Simulation summary

With DFT-r2SCAN, we obtain for ordered Hf0.25Ti0.75N in No. 221 a volume of 10.1 Å³/atom.
Calculations on Hf2ZrMg3O9 in No. 123 with SevenNet-0 (machine-learned potential) yield a volume of 13.7 Å³/atom.
With DFT-PBE, we obtain for SnMnBa2O6 in No. 164 (-0.5% [0001] uniaxial strain) a volume of 15.8 Å³/atom.
Calculations on cubic Laves phase Al2Lu with DFT-r2SCAN yield a volume of 19.1 Å³/atom.